compound  space group  case  method  surface energy [J/m²]
B12NaSr  Fm-3m  (111) slab  r2SCAN meta-GGA  1.92
BaIO6Tl  P312  (2-1-12) slab  r2SCAN meta-GGA  0.87
CdClSbSe2  Pnma  (100) slab  r²SCAN+rVV10  0.35
CaOs4Sb12 skutterudite  -  (100) slab  r2SCAN meta-GGA  0.85
Ag2CdGeTe4  I-4  (101) slab  r2SCAN meta-GGA  0.26
KOsSi  P4/nmm  (001) slab  r²SCAN+rVV10  0.16
calcium pyroniobate  C2/m  (110) slab  r2SCAN meta-GGA  0.79
Mg3O7Ti2  Cmc21  (010) slab  r2SCAN meta-GGA  1.24
In4O8Sn  C2/m  (20-1) slab  r2SCAN meta-GGA  0.83
AgC2O2  P21/c  (111) slab  r²SCAN+rVV10  0.40
monoclinic double perovskite CaMoO6Sr2  -  (10-1) slab  r2SCAN meta-GGA  1.07
Ca2PdZn2  Immm  (114) slab  r2SCAN meta-GGA  0.85
Ca6O8Sn  Fm-3m  (111) slab  r2SCAN meta-GGA  1.64
Fe8In2Sn  C2/m  (40-3) slab  r2SCAN meta-GGA  1.51
AlFe4  I4/m  (121) slab  r2SCAN meta-GGA  2.17
Co2Fe8Ga  C2/m  (601) slab  r2SCAN meta-GGA  2.42